First-principles data

Formula	Symmetry	Method	Remark	Energy of mixing from AgInTe2 and AgAlTe2 in the I-42d structure [meV/atom]
Ag₂AlInTe₄	I4̄, tetragonal	r²SCAN+rVV10	doubtful: it includes the strain energy of another functional's geometry	0.396